Within PBEsol, a single Ag atom adsorbed on Ru(0001) at a biaxial strain of −1.5% (remark: the same calculation in r2SCAN+rVV10 missed its lab check on metal adatoms) is found to have an adsorption energy from the free atom (negative if bound) of -2.933 eV.
a single Ru adatom on Cu(100) with W in a quarter of its top layer was studied in r²SCAN+rVV10 (remark: this method missed its lab check on metal adatoms; a lower site may have been missed; the adatom is metastable, as it's lower once it enters or rearranges the surface; the adatom is partly embedded, or the surface buckles under it; the added element's arrangement is assumed), where its adsorption energy from the free atom (negative if bound) equals -6.396 eV.
Within r²SCAN+rVV10, a single Mn adatom on Mg(0001) (remark: this method missed its lab check on metal adatoms) is found to have an adsorption energy from the free atom (negative if bound) of -1.472 eV.
Within r²SCAN+rVV10, a single Cr adatom on monolayer h-BN (remark: this method missed its lab check on metal adatoms) is found to have an adsorption energy from the free atom (negative if bound) of -0.255 eV.
a lone B ad-atom on Hf(0001) was studied in RPBE (remark: not checked against measurements; the slab's magnetism may be an artefact), where its adsorption energy from the free atom (negative if bound) equals -5.398 eV.
Within PBEsol, a single Co adatom on the Mo(110) surface alloy with 25 at.% Ta in the outermost layer (remark: the same calculation in r2SCAN+rVV10 missed its lab check on metal adatoms; functionals disagree on its spin; the added element's arrangement is assumed) is found to have an adsorption energy from the free atom (negative if bound) of -5.252 eV.
Within RPBE, a lone Co ad-atom on Al(110) (remark: the same calculation in r2SCAN+rVV10 missed its lab check on metal adatoms; the adatom is metastable, as it's lower once it enters or rearranges the surface) is found to have an adsorption energy from the free atom (negative if bound) of -4.432 eV.
Within PBEsol, an individual Ru adatom on Pt(111) in the presence of 0.25 ML of coadsorbed C (remark: the same calculation in r2SCAN+rVV10 missed its lab check on metal adatoms; the added element's arrangement is assumed) is found to have an adsorption energy from the free atom (negative if bound) of -6.458 eV.
a single Cr adatom on W(100) was studied in RPBE (remark: the same calculation in r2SCAN+rVV10 missed its lab check on metal adatoms; functionals disagree on its spin), where its adsorption energy from the free atom (negative if bound) equals -3.252 eV.
a lone Au ad-atom on Ag(110) was studied in RPBE (remark: the same calculation in r2SCAN+rVV10 missed its lab check on metal adatoms), where its adsorption energy from the free atom (negative if bound) equals -2.517 eV.
a single Nb adatom on bare CoSi2(111), ending in a Si-Co-Si trilayer was studied in r²SCAN+rVV10 (remark: this method missed its lab check on metal adatoms), where its adsorption energy from the free atom (negative if bound) equals -7.540 eV.
a single O adatom on Ir(100) was studied in PBEsol (remark: not checked against measurements), where its adsorption energy from the free atom (negative if bound) equals -5.513 eV.
a lone Nb ad-atom on Pd(100) was studied in PBEsol (remark: the same calculation in r2SCAN+rVV10 missed its lab check on metal adatoms; the adatom is metastable, as it's lower once it enters or rearranges the surface), where its adsorption energy from the free atom (negative if bound) equals -8.129 eV.
Within PBEsol, a single W adatom on the Ta(110) surface alloy with 25 at.% Cr in the outermost layer (remark: the same calculation in r2SCAN+rVV10 missed its lab check on metal adatoms; the added element's arrangement is assumed) is found to have an adsorption energy from the free atom (negative if bound) of -7.904 eV.
a lone Ti ad-atom on Rh(110) was studied in PBEsol (remark: the same calculation in r2SCAN+rVV10 missed its lab check on metal adatoms; the adatom is metastable, as it's lower once it enters or rearranges the surface), where its adsorption energy from the free atom (negative if bound) equals -7.430 eV.
a single Zr adatom on bare α-quartz SiO2(0001), closed by siloxane bridges was studied in rev-vdW-DF2 (remark: the same calculation in r2SCAN+rVV10 missed its lab check on metal adatoms), where its adsorption energy from the free atom (negative if bound) equals -0.464 eV.